Al2B3P4N in R3m / r2SCAN / lowest optical phonon at the zone centre (negative if imaginary) -180.2 cm⁻¹